- HfTi2C (Cmmm), (100) surface, 6.9 Å film: DFT-r2SCAN density of states within about 0.2 eV of the Fermi energy 1.019 states/eV per atom